Se-site I (I_Se) (next to 4 Cu) in orthorhombic ordered Cu2Te0.5Se2.5 (space group Pmmn) (1 in 20) was studied in HSE06 (remark: doubtful: it includes the strain energy of another functional's geometry), where its substitution energy E_sub equals -0.09 eV.

Cd substituting for Ga (next to 1 Ga and 3 S) in InGa3Se3S (space group R3m) (1 in 12) was studied in LDA (remark: doubtful: it includes the strain energy of another functional's geometry), where its substitution energy E_sub equals 0.81 eV.

Within PBEsol, Ga-site Zn (Zn_Ga) in tetragonal Sc2AgGa (space group P4/mmm) (1 in 8) is found to have a substitution energy E_sub of 0.57 eV.

Within MS-PBEl, Si-site Al (Al_Si) (site 2 of 2) in monoclinic LaThPt4Si4 (space group C2/m) (1 in 12) (remark: doubtful: it includes the strain energy of another functional's geometry) is found to have a substitution energy E_sub of -0.19 eV.

S-site Cl (Cl_S) (site 2 of 10) in trigonal Hf2Zr2VS10 (space group P3m1) (1 in 30) was studied in r2SCAN+D3(BJ), where its substitution energy E_sub equals -0.38 eV.

Ge-site P (P_Ge) (site 4 of 5) in monoclinic ordered Sn0.1Ge0.9 (space group Cm) (1 in 27) was studied in WC (remark: doubtful: it includes the strain energy of another functional's geometry), where its substitution energy E_sub equals 0.54 eV.

Cu-site Ag (Ag_Cu) in trigonal CuAl5 (space group P-3m1) (1 in 4) was studied in MACE-MPA-0 (machine-learned potential), where its substitution energy E_sub equals 0.23 eV.

Within PET-OMAD-S (machine-learned potential), Nb-site Ta (Ta_Nb) in monoclinic NbVSb4 (space group Cm) (1 in 6) is found to have a substitution energy E_sub of 0.41 eV.